Calculated properties

AgZnCl₃ (space group Cmc2₁)
functional: r²SCAN+D3(BJ)
remark: doubtful
reciprocal of the direction-averaged inverse hole effective mass: 2.716 m_0

MgZn₂SSeTe (space group P1)
functional: DFT (PBEsol)
remark: doubtful
reciprocal of the direction-averaged inverse hole effective mass: 0.576 m_0

Sr3PbS4 (space group Pm-3m)
functional: DFT (PBEsol)
reciprocal of the direction-averaged inverse hole effective mass: 0.146 m_0
arithmetic mean of the Voigt and Reuss shear moduli: 32.53 GPa
Young's modulus (Voigt–Reuss–Hill average): 81.60 GPa
max. Γ phonon freq. (computed cell): 216.3 cm-1
PbS–SrS mixing energy (Fm-3m endmembers as reference): -11.06 meV/atom
ν_H: 0.254

In4Al2AsP5 (space group P3m1)
functional: TASK
reciprocal of the direction-averaged inverse hole effective mass: 0.290 m_0

Zn₂Ga₂O₅ (space group R3m)
functional: DFT (PBEsol)
reciprocal of the direction-averaged inverse hole effective mass: 1.170 m_0
arithmetic mean of the Voigt and Reuss shear moduli: 51.05 GPa
Young's modulus (Voigt–Reuss–Hill average): 139.6 GPa
elastic stiffness constant C11: 247.2 GPa
elastic stiffness constant C12: 169.1 GPa

Cs₂NaAlBr₆ (space group Fm-3m)
functional: MS0
remark: doubtful
reciprocal of the direction-averaged inverse hole effective mass: 1.381 m_0

CdZn2Se2Te (space group Cmc21)
functional: r2SCAN meta-GGA
reciprocal of the direction-averaged inverse hole effective mass: 0.289 m_0

Li2NbSbO6 (space group R-3)
functional: DFT (PBEsol)
reciprocal of the direction-averaged inverse hole effective mass: 2.002 m_0
arithmetic mean of the Voigt and Reuss shear moduli: 99.90 GPa
Young's modulus (Voigt–Reuss–Hill average): 244.7 GPa
elastic stiffness constant C11: 271.4 GPa
elastic stiffness constant C12: 54.44 GPa

CaMg₅N₂Bi₂ (space group I4/mmm)
functional: DFT (PBEsol)
reciprocal of the direction-averaged inverse hole effective mass: 0.072 m_0
arithmetic mean of the Voigt and Reuss shear moduli: 57.18 GPa
Young's modulus (Voigt–Reuss–Hill average): 136.6 GPa
max. Γ phonon freq. (computed cell): 446.6 cm-1
ν_H: 0.194
aggregate compressional wave velocity V_P: 5.164 km s⁻¹

hafnium germanate (space group Cmmm)
functional: DFT-LDA
reciprocal of the direction-averaged inverse hole effective mass: 1.622 m_0
arithmetic mean of the Voigt and Reuss shear moduli: 119.3 GPa
Young's modulus (Voigt–Reuss–Hill average): 307.5 GPa
ν_H: 0.288
aggregate compressional wave velocity V_P: 7.028 km s⁻¹

magnesium orthogermanate (space group Cmc2₁)
functional: DFT-LDA
reciprocal of the direction-averaged inverse hole effective mass: 1.746 m_0

ScIn₂N₃ (space group Cmc2₁)
functional: r2SCAN meta-GGA
reciprocal of the direction-averaged inverse hole effective mass: 0.791 m_0